Computed values

Ti3Mo3C4Si2 (P-3m1) by revPBE (remark: doubtful: it includes the strain energy of another functional's geometry) => formation energy -0.5 eV per atom
alpha-LiGaO2, -1.5% uniaxial strain parallel to [0001] by PBE+D3(BJ) => calculated minimum vertical band gap 3.937 eV [measured: unstrained LiGaO2 (Pna21): band gap 5.2 eV]
Bi2InSb3Te9, two-dimensional (2D) nanosheet by PBE+D3(BJ) (remark: doubtful) => VBM depth below vacuum 5.0 eV
Pt4Bi7Sb (R3), +5.4% [1-100]/[11-20] shear strain by PBE => electronic density of states near the Fermi level (within about 0.4 eV) 0.392 states/eV per atom, E(ε) − E(0) 6.573 meV/atom, shear stress τ 1.424 GPa
Ru2MoSi6 (I4/mmm) by MACE-MPA-0 (machine-learned potential) => lowest ω_opt(Γ) (< 0 if imaginary) 87.07 1/cm
CdZn3Te4 (Cm), -2.25% biaxial strain in the (001) plane, other dimensions held by RPBE => orientationally averaged effective hole mass (harmonic average) 0.199 m_0, E(ε) − E(0) 9.575 meV/atom, mean in-plane stress (negative in compression) -2.130 GPa
HfZrTi2O8 (Pm), -1% uniaxial strain along [001] by RPBE (remark: doubtful) => orientationally averaged effective hole mass (harmonic average) 2.646 m_0
Pb3HfSn2O9 (Cmmm) by WC => calculated minimum vertical band gap 2.569 eV
alpha-Ti, under biaxial strain of +2.4% in the (0001) plane by PBE => lowest ω_opt(Γ) (< 0 if imaginary) 133.2 1/cm
NbCrAlC (P-6m2), +2.4% biaxial strain in (11-20), no Poisson relaxation by r2SCAN => electronic density of states near the Fermi level (within about 0.2 eV) 0.673 states/eV per atom, E(ε) − E(0) 19.47 meV/atom, mean in-plane stress (negative in compression) 9.626 GPa
NbN (Fm-3m), at the lattice parameters of ZrN by PET-OMat-S (machine-learned potential) (remark: without LO-TO splitting) => maximum zone-center phonon frequency (no LO-TO splitting) 206 1/cm
CdZnSiO4 (Imma) by PBEsol (remark: doubtful) => orientationally averaged effective hole mass (harmonic average) 1.502 m_0
La3YO6 (Cm) by PBEsol => calculated minimum vertical band gap 3.916 eV
Cu2PI (R-3m) by PET-OMat-S (machine-learned potential) => formation energy 0.1 eV per atom
VTaC2 (P4/mmm) by LDA+SOC => calculated electronic band gap 0.0 eV
Ge5C (I-4m2) by vdW-DF-cx => electronic density of states near the Fermi level (within about 0.2 eV) 0.104 states/eV per atom
InGaSeTe (P3m1) by rev-vdW-DF2 => a 4.073 angstrom, lattice parameter c 16.94 angstrom, density 5.337 g cm⁻³, average nearest-neighbor distance 2.655 angstrom
MoSb (P63/mmc) by PBEsol => electronic density of states near the Fermi level (within about 0.2 eV) 0.609 states/eV per atom
Gd4CoPb8 (Pmm2) by PBE+U => formation energy -0.3 eV per atom
ordered WSe1.5Te0.5 (Imm2), under biaxial strain of -1.2% in the (010) plane by PBE+D3(BJ) => orientationally averaged effective hole mass (harmonic average) 1.392 m_0, E(ε) − E(0) 4.179 meV/atom, mean in-plane stress (negative in compression) -2.644 GPa
Mg4TiN4 (P-43m) by PBEsol => density 3.006 g cm⁻³, average nearest-neighbor distance 2.067 angstrom, a 4.807 angstrom, mean bond length between the Ti site and its 4 nearest neighbours 2.038 angstrom
CuGaI4 (I-4), +0.75% biaxial strain in the (001) plane by PBEsol (remark: doubtful) => electron effective mass m* 0.83 m_0
SiGe5N8 (Pm), -1.5% biaxial strain in the (001) plane by PBEsol => volume 12 Å³/atom
AlZn (P-6m2) by PBE (remark: doubtful) => mean magnitude of the group velocity on the Fermi surface 14.47 10⁵ m/s